DFT results

CrV2ZnN (P4/mmm), on the lattice of CrFe2ZnN; DFT-LDA; mean density of states in a window of roughly ±0.2 eV centred on EF: 1.228 states/eV per atom; largest on-site spin moment: 0.000 Bohr magnetons
CoNi4Cu3 (P2/m); HISS (remark: doubtful: the run may have ended in a false, metastable or unconverged electronic or spin state); mean density of states in a window of roughly ±0.2 eV centred on EF: 0.244 states/eV per atom; spin polarisation near the Fermi level: -16.52 %; largest on-site spin moment: 2.297 Bohr magnetons
hexagonal ditantalum nitride (P-31m, No. 162), +1.2% strain applied along the [1-100] axis; r2SCAN+SOC; mean density of states in a window of roughly ±0.2 eV centred on EF: 0.334 states/eV per atom; ΔE vs. the undeformed cell: 2.070 meV/atom; uniaxial stress (tension positive): 4.329 GPa
Ba3Ge4 (Immm, No. 71); GGA-PBEsol; mean density of states in a window of roughly ±0.2 eV centred on EF: 0.568 states/eV per atom
α-MoB2 (P6/mmm), -0.5% uniaxial strain along [1-100]; HISS; mean density of states in a window of roughly ±0.2 eV centred on EF: 0.390 states/eV per atom; mean carrier speed at the Fermi energy: 8.025 10⁵ m/s; ΔE vs. the undeformed cell: 0.395 meV/atom; uniaxial stress (tension positive): -2.760 GPa
WSnS2Se2 (P3m1); DFT-LDA; mean density of states in a window of roughly ±0.2 eV centred on EF: 0.249 states/eV per atom
Eu2BiSb2 (Immm, No. 71); GGA-PBEsol; mean density of states in a window of roughly ±0.2 eV centred on EF: 1.986 states/eV per atom; spin polarisation near the Fermi level: 82.72 %; largest on-site spin moment: 6.522 Bohr magnetons
Ti6CSe2 (C2/m), -3.6% biaxial strain in the (001) plane, other dimensions held; rMS-RPBEl; mean density of states in a window of roughly ±0.2 eV centred on EF: 0.586 states/eV per atom